Formula & Case & Functional & Remark & CBM depth below vacuum [eV] \\
\hline
SnZnSe2 & sheet & LDA & doubtful & 4.02 \\
In2SeS & sheet, +2.4% biaxial strain in its plane & PBEsol & doubtful & 4.81 \\
TlGaS2 & sheet & HSE06@PBE & doubtful & 4.07 \\
zirconium disulfide & isolated sheet & PBEsol & - & 5.34 \\
molybdenum disulfide & isolated sheet, +3% uniaxial strain along the shortest lattice vector & PBEsol & - & 4.37 \\
magnesium tin bromide (Mg$_{2}$SnBr$_{6}$) & isolated sheet & HSE06@PBE & - & 3.00 \\
Hf$_{2}$TiS$_{3}$Se$_{3}$ & isolated sheet, +2% in-plane biaxial strain & rev-vdW-DF2 & - & 5.47 \\
Bi1 Ge1 Sb1 Te4 & ultrathin sheet & PBEsol & - & 4.18 \\
SnGeSe$_{2}$ & isolated sheet, +1% in-plane biaxial strain & PBEsol & doubtful & 3.75 \\
LaOBiS$_{2}$ & isolated sheet, +1% in-plane biaxial strain & RPBE & - & 4.34 \\
AuCuO4Cl2 & sheet & HSE06 & - & 5.98 \\
zinc oxide & isolated sheet & LDA & - & 3.66 \\
SnSSe & isolated sheet & r²SCAN & doubtful & 5.06 \\
Ge2TeSe & sheet, +1% uniaxial strain along a shortest lattice vector & RPBE & doubtful & 3.44 \\
Sb2SeTe2 & sheet, -3% biaxial strain in its plane & LDA & doubtful & 4.42 \\
GeSb2SeTe3 & sheet & RPBE & doubtful & 4.54 \\
TiMo$_{3}$S$_{6}$Se$_{2}$ & isolated sheet, +2% in-plane biaxial strain & PBE & doubtful & 5.80 \\
tungsten molybdenum oxide (WMo$_{3}$O$_{12}$) & isolated sheet, uniaxial strain of +2% in the sheet plane, transverse to the shortest primitive vector, no Poisson relaxation & HSEsol & doubtful & 8.03 \\
molybdenum dibromide dioxide & isolated sheet & PBEsol & - & 5.60 \\
BiSbSeTe$_{2}$ & isolated sheet, uniaxial ΔL/L$_{0}$ = +0.8% along the in-plane direction orthogonal to a shortest lattice vector & PBEsol & - & 4.69 \\
Pb$_{3}$GeSSe$_{2}$Te & isolated sheet, -0.75% uniaxial strain along the shortest lattice vector & PBE & doubtful & 3.52 \\
ScSbSeTe$_{2}$ & isolated sheet, +4% in-plane biaxial strain & PBEsol & doubtful & 4.45 \\
In2GaSe3 & sheet & PBEsol & - & 4.23 \\
BiAsN$_{2}$F$_{2}$ & isolated sheet & PBE+D3 & - & 3.69 \\